Calculations on W<sub>4</sub>Cr<sub>5</sub> (I4/mmm, tetragonal) with HISS yield a DOS near E<sub>F</sub> (about ±0.2 eV) of 0.316 states/eV per atom. With r2SCAN+rVV10, we obtain for the (11-20) surface of Pd2NiAu (R-3m) (5.5 Å film) a DOS near E<sub>F</sub> (about ±0.2 eV) of 0.644 states/eV per atom, a spin polarization near the Fermi level of -48.28 % and a largest local spin magnetic moment μ<sub>spin</sub> of 1.194 μB. Calculations on the (010) face of Si<sub>2</sub>C (P2/m, monoclinic) (7.7 Å film) with GGA-PBEsol yield a DOS near E<sub>F</sub> (about ±0.2 eV) of 0.262 states/eV per atom. Calculations on Y3Cu (P4/mmm) with DFT-LDA yield a DOS near E<sub>F</sub> (about ±0.2 eV) of 1.372 states/eV per atom and an average Fermi velocity of 2.411 10⁵ m/s. Calculations on the (001) face of Nb<sub>2</sub>W (I4/mmm, tetragonal) (14.6 Å film) with HSE yield a DOS near E<sub>F</sub> (about ±0.2 eV) of 0.716 states/eV per atom. Calculations on the (010) surface of Au3In5Sb (Imm2) (20.9 Å film) with r2SCAN+D3(BJ) yield a DOS near E<sub>F</sub> (about ±0.2 eV) of 0.368 states/eV per atom. Calculations on MnAlB (C2/m, monoclinic) with DFT-LDA yield a DOS near E<sub>F</sub> (about ±0.2 eV) of 0.241 states/eV per atom. Calculations on the (110) face of V<sub>3</sub>Al (Fm-3m, cubic) (4.2 Å film) with vdW-DF-C09 yield a DOS near E<sub>F</sub> (about ±0.2 eV) of 1.060 states/eV per atom. With r²SCAN, we obtain for a (10-10)-oriented film of Ta<sub>2</sub>Nb (about 12 Å thick ({211} on the underlying cubic axes)) a DOS near E<sub>F</sub> (about ±0.2 eV) of 1.395 states/eV per atom. With HSE, we obtain for a (110)-oriented film of PdNi<sub>2</sub>Zn<sub>3</sub> (about 8 Å thick, with Mn for the outermost Ni) (remark: doubtful) a DOS near E<sub>F</sub> (about ±0.2 eV) of 0.318 states/eV per atom. With GGA-PBEsol, we obtain for the (101) face of Nb<sub>2</sub>Co<sub>2</sub>In (P4/mbm, tetragonal) (7.0 Å film) a DOS near E<sub>F</sub> (about ±0.2 eV) of 1.044 states/eV per atom. Calculations on the (010) face of SrMg<sub>5</sub>In<sub>2</sub> (Immm, orthorhombic) (8.7 Å film) with HSEsol (remark: doubtful) yield a DOS near E<sub>F</sub> (about ±0.2 eV) of 0.421 states/eV per atom. Calculations on the (110) face of Y<sub>3</sub>Te<sub>2</sub>Se (I4/mmm, tetragonal) (11.8 Å film) with HSE yield a DOS near E<sub>F</sub> (about ±0.2 eV) of 0.394 states/eV per atom. Calculations on the (100) face of Zr<sub>2</sub>Co<sub>2</sub>Cu (P4/mbm, tetragonal) (13.2 Å film) with optB88-vdW yield a DOS near E<sub>F</sub> (about ±0.2 eV) of 1.026 states/eV per atom. With HSE, we obtain for the (110) surface of ScAuZnIn (F-43m) (9.4 Å film) a DOS near E<sub>F</sub> (about ±0.2 eV) of 0.354 states/eV per atom. With r²SCAN, we obtain for Mg<sub>3</sub>HfNi<sub>4</sub> (P4/mmm, tetragonal) a DOS near E<sub>F</sub> (about ±0.2 eV) of 0.650 states/eV per atom.